SCAN predicts that a neutral vacancy on the Sn sublattice in trigonal SnGe2 (space group P-3m1) (24-atom cell, Ge-rich) (remark: doubtful: it includes the strain energy of another functional's geometry) has a formation energy of 2.75 eV.

PBE+D3(BJ) gives a neutral Al-on-P antisite (site 2 of 2) in Al8P4Sb3As (space group R3m) (32-atom cell) (remark: doubtful: the moment doesn't fit the electron count, so bands are partly filled on this k-mesh) a net spin moment of the cell of 1.556 μB and a largest spin moment on one atom of 0.525 μB.

DFT-PBEsol gives orthorhombic Pd2GaSb (space group Pmn21) a density of states within about 0.2 eV of the Fermi level of 0.289 states/eV per atom.

DFT (r2SCAN) gives a neutral Ni antisite on the Pt site in cubic FePtNi6 (space group Fm-3m) (32-atom cell, from the pure elements) a formation energy of 0.53 eV.

PBE+D3(BJ) predicts that a sheet of Hg2OI (space group C2/c) (2 layers) (remark: doubtful: the cells may differ in a second way, such as a distortion that only some of them made, so their differences needn't come from the stated change) has a cleavage energy of 0.40 J/m2.

DFT-PBE gives a neutral Cd vacancy (site 3 of 4) in Cd4Zn4STe7 (space group P1) (32-atom cell, from the pure elements) a formation energy of 2.18 eV.

PET-MAD-S 1.6+D3(BJ) (machine-learned potential) predicts that monoclinic TiS3 (titanium trisulfide) (space group P21/m) has a shear modulus (Hill average) of 25.42 GPa, a Young's modulus (Hill average) of 63.28 GPa and a Poisson's ratio (Hill average) of 0.244.

DFT (r2SCAN) gives a neutral O vacancy (site 2 of 6) in monoclinic WO3 (space group P21/c) (32-atom cell, W-rich) (remark: doubtful: the cells may differ in a second way, such as a distortion that only some of them made, so their differences needn't come from the stated change) a formation energy of 1.88 eV.

DFT-PBEsol gives a neutral vacancy on the Si sublattice (next to 3 Mo, 5 Si and 2 W) in orthorhombic W2MoSi6 (space group Fmmm) (27-atom cell) a density of states within about 0.4 eV of the Fermi level of 0.353 states/eV per atom.

DFT-PBEsol gives the (100) face of orthorhombic GeSiO4 (space group Pmn21) (7.0 Å film) an ionization potential of 6.94 eV.

HSE06@PBE gives a neutral Te antisite on the Se site (site 1 of 4) in trigonal WMoSe2Te2 (space group P3m1) (48-atom cell) a calculated widest gap near the Fermi level of 0.714 eV and a calculated gap between filled and empty levels of 0.714 eV.

PET-MAD-S 1.6 (machine-learned potential) predicts that the (10-10) surface of AuCdSn2 (space group P-3m1) (3.9 Å film) has a surface energy of 0.45 J/m2.

DFT-PBE gives YScAl4N6 (space group Pm) a calculated band gap of 1.46 eV.

DFT-PBE gives tetragonal Li2MgHg (space group P4/mmm) a volume of 19.0 Å³/atom.

HSE06@PBE gives ilmenite-type magnesium metastannate (space group R-3) a calculated band gap of 4.16 eV. As measured, MgSnO3 (phase not stated) has an optical gap of 3.38 eV (film, direct allowed, spray-deposited from 1:1 Mg:Sn solution, annealed at 500 C, Tauc plot).

PBEsol+D3(BJ) predicts that an ultrathin sheet of orthorhombic PAsO4 (space group Pnma) (2 layers) has an electron affinity of 4.05 eV.

CHGNet 0.3.0 (machine-learned potential) predicts that Mg3CdO4 (space group Pm-3m) has an elastic Debye temperature of 481.7 K.

DFT (r2SCAN) gives HfTiTa2O8 (space group I4/mmm) a calculated band gap of 0.00 eV.

optB88-vdW predicts that a neutral In-on-Li antisite in Li2LuIn (space group Fm-3m) (32-atom cell) has a density of states within about 0.4 eV of the Fermi level of 0.274 states/eV per atom.

PBEsol+D3(BJ) predicts that N incorporated on the O sublattice (next to 1 Ge and 2 Sn) in orthorhombic SnGeO4 (space group Cmmm) (1 in 16) has a net spin moment of the cell of 1 μB and a largest spin moment on one atom of 0.702 μB.

DFT (LDA) predicts that the (001) face of orthorhombic BaCO3 (barium carbonate) (space group Pnma) (4.4 Å film) has an electron affinity of 1.15 eV.

DFT-PBEsol gives Al incorporated on the Hg sublattice in orthorhombic ZnHgSSe (space group Pmm2) (1 in 8) a substitution energy of -0.99 eV.

DFT-PBE gives Cl incorporated on the Se sublattice (site 2 of 3) in a sheet of Sn3S2Se3Te (1 in 9) (remark: doubtful) a work function of 5.26 eV.

DFT (LDA) predicts that a neutral Cu interstitial defect in 1T-titanium disulfide (27-atom cell) (remark: doubtful) has a density of states within about 0.4 eV of the Fermi level of 0.283 states/eV per atom.

DFT-PBE predicts that the (11-20) surface of NiAs-type IrSn (space group P63/mmc) (8.1 Å film) has a mean distance to the nearest neighbour of 2.650 Å, a distance between the film's outermost nuclei of 6.070 Å and a shortest distance between two atoms of 2.634 Å.

PBE+D3(BJ) gives a neutral vacancy on the Zr sublattice in monoclinic ZrSe3 (zirconium triselenide) (space group P21/m) (32-atom cell) a mean outward shift of the defect site's first shell of neighbours of -0.011 Å and a largest shift of a host atom of 0.465 Å.

rSCAN predicts that monoclinic W3GeSi5 (space group Cm) (remark: doubtful: it includes the strain energy of another functional's geometry) has a formation energy of -0.22 eV/atom.

DFT-PBEsol predicts that the (010) face of orthorhombic Ti3MoCN (space group Imm2) (4.2 Å film) has a density of states within about 0.2 eV of the Fermi level of 0.816 states/eV per atom.

DFT (LDA) gives a neutral S interstitial in zinc-blende ZnS (space group F-43m) (32-atom cell, Zn-rich) (remark: doubtful: it includes the strain energy of another functional's geometry) a formation energy of 3.83 eV.

DFT (r2SCAN) gives AlB3N4 (space group P63mc) a formation energy of -1.16 eV/atom.

DFT-PBEsol gives the (0001) face of trigonal SnO2 (tin dioxide) (space group P3221) (8.3 Å film) a surface energy of 0.53 J/m2.

DFT-PBEsol gives the (110) face of zinc-blende cadmium sulphide (space group F-43m) (10.3 Å film) a calculated band gap of 1.52 eV. As measured, bulk CdS (sphalerite, F-43m) has a band gap of 2.4 eV.